We ran HSE06 on F on O's site in CaTe3O8 [C2/c] (site 8f at 0.1 0.24 0.12) and found that its (+/-) level relative to the valence band maximum is 2.24 eV and its (+/-) level's depth below the conduction band minimum is 1.46 eV.
When interstitial H in tetradymite-type Sb2Te2Se [R-3m] is calculated with DD-RSH-CAM, the (+/0) level relative to the valence band maximum is 0.21 eV and the (+/0) level's depth below the conduction band minimum is 0.00 eV.
We ran HSE06 on O on C's site next to a vacancy of Si in 4H-SiC [P63mc] and found that its defect magnetic moment μ in the q = +1 state is 1 Bohr magnetons, its defect magnetic moment μ in the q = 0 state is 2 Bohr magnetons, its defect magnetic moment μ in the q = -1 state is 1 Bohr magnetons and its defect magnetic moment μ in the q = -2 state is 0 Bohr magnetons.
When the Se vacancy in HgSe$_4$Zn$_3$ [No. 31] (2a position with (x, y, z) = (0, 0.16, 0.4)) is calculated with HSE06 (remark: further charges may be stable), the (2+/0) level relative to the valence band maximum is 0.75 eV and the (2+/0) level's depth below the conduction band minimum is 0.94 eV.
When a random substitutional alloy of Y$_5$Ge$_{2.25}$In$_{0.75}$ [No. 193] is calculated with r2SCAN, the enthalpy of formation is -0.8 eV atom⁻¹.
We ran r2SCAN on a (111)-oriented Au$_3$SiSr$_2$ surface [No. 25] (AuSi termination above 2 Sr and, on the other side, Au termination above Au and 2 Sr) and found that its mean surface energy γ is 0.65 J/m^2 and its directionally averaged mean tensile surface stress f is 0.6 N/m.
We ran r2SCAN on migration of the La$_{\mathrm{Zr}}$–V$_{\mathrm{Zr}}$ pair in O$_2$Zr (monoclinic, 5- charge state) (remark: this method missed its lab check) and found that its migration energy along the [0 0 1] direction is 2.77 eV.
When a Mg-for-Cu substitution in Cu$_2$HfSTe$_2$ [No. 12] (Wyckoff 4i, x = 0.05, y = 0, z = 0.14, growth conditions giving the defect its lowest formation energy) is calculated with r2SCAN with HSE06 band edges, the formation energy with the Fermi level at midgap is 0.87 eV.
We ran r2SCAN+rVV10 on the (101) surface of BaMnSbF [P4/nmm] (ending in Sb over MnF) and found that its computed E$_g$(surface) is 0.78 eV.
When a N-for-As substitution in As$_3$Ir [No. 204] is calculated with r2SCAN with HSE06 band edges (remark: further charges may be stable), the number of unpaired electrons in the -1 charge state is 1 and the number of unpaired electrons in the -2 charge state is 0.00.
We ran HSE06 on a (11$\bar{1}$)-oriented As$_3$Cd$_2$Ge$_2$P surface [No. 5] (As termination above CdGe, from the bulk band edges) and found that its IP is 5.2 eV.
We ran r2SCAN on the (100) surface of MgCu4In [F-43m] (ending in 2 Cu over In) and found that its vacuum work function is 4.4 eV.
We ran r2SCAN with HSE06 band edges on a Dy-for-Sr substitution in B$_6$O$_{18}$Sr$_7$Zr [No. 148] (3a position with (x, y, z) = (0, 0, 0)) (remark: further charges may be stable) and found that its 0–0 transition energy for hole capture starting from charge state 0 is 4.43 eV, its lattice relaxation energy for hole capture by the 0 charge state is 1.24 eV, its mean phonon energy E$_{ph}$ for capture of a hole by the 0 charge state is 78 meV, its Huang–Rhys factor S (lower bound, hole capture, q = 0) is 16.0, its classical barrier for nonradiative hole capture in charge state 0 is 2.05 eV and its emission peak energy for radiative hole capture in charge state 0 is 3.19 eV.
We ran r2SCAN on a P-for-Ge substitution neighboring a P-for-Ge substitution in zinc-blende GeSi (ordered alloy phase) (remark: P_Ge–P_Ge can rearrange into a lower defect) and found that its (2+/+) level relative to the valence band maximum is 0.57 eV.
We ran r2SCAN+U on the (110) surface of SrAg2MnV2O8 [C2/c] (ending in O (out of AgVO2) over O, AgO, V, AgVO (out of AgVO2) and O) and found that its surface formation energy is 0.7 J/m^2.
We ran r2SCAN+rVV10 with HSE06 band edges on N on S's site in beta-GaS [P63/mmc] and found that its number of unpaired electrons in the 0 charge state is 1 and its number of unpaired electrons in the -1 charge state is 0.00.